Computed values

formula & space group & system & theory & result \\
\hline
corundum-type In$_{2}$O$_{3}$ & - & Au incorporated on the In sublattice, 25% Au & r2SCAN+SOC & calculated energy of the lowest unoccupied state relative to the highest occupied state 0.391 eV \\
Ta$_{2}$Pt & No. 140 & Hf incorporated on the Ta sublattice, 1 in 16 & r2SCAN & lattice constant a 6.407 angstrom; c lattice constant 5.177 angstrom; average nearest-neighbor distance at the 15-coordinate dopant site 3.135 angstrom; relative change in volume per atom 0.613 % \\